Computed values

CoNi2Ga (P4/mmm, No. 123), under uniaxial strain of -2% in the [001] direction
functional: r²SCAN
mean ε_trans: 0.822 %